Calculated properties

Compound  Space group  Case  Theory  Remark  ΔE_f [eV]
trigonal ZrPtSe2Te2  P3m1  neutral vacant Zr site (VZr) (next to 3 Se and 3 Te), 36-atom host supercell, chemical potentials taken from the elemental phases  PET-OMat-S (machine-learned potential)  doubtful: it includes the strain energy of another functional's geometry  4.49
hexagonal LaZrNi8B2  P6/mmm  neutral Zr-on-Ni antisite defect (ZrNi) (6-fold site), 36-atom host supercell, chemical potentials taken from the elemental phases  r²SCAN+rVV10  -  0.20
CeCr2CSi2  P4/mmm  neutral C-on-Si antisite, 24-atom cell, from the pure elements  DFT (PBEsol)  -  2.22
tetragonal Sr2Cu4GeAs3  P-4m2  neutral interstitial N atom (N_i), 30-atom host supercell, chemical potentials taken from the elemental phases  DFT (r2SCAN)  -  0.92